Computed values

* CrVO4-type InPO4 (Cmcm): PBEsol Hill shear modulus 53.57 GPa, modulus of elasticity (Hill average) 135.2 GPa, Poisson's ratio (Hill) 0.262, longitudinal sound velocity v_l (polycrystalline) 5.905 km s⁻¹, speed of sound (shear waves, polycrystal) 3.356 km s⁻¹